First-principles data

Task: estimate the DFT-r2SCAN result for ordered Sr0.5Ca0.5Zr0.5Ti0.5O3 (F-43m, cubic).
Answer: O quadrupolar coupling constant C_Q (absolute value) 0.633 MHz and highest-frequency O NQR line 0.178 MHz

Task: estimate the DFT-r2SCAN result for Ca2Pt3As (R-3m, rhombohedral).
Answer: As quadrupolar coupling constant C_Q (absolute value) 75.6 MHz and highest-frequency As NQR line 37.8 MHz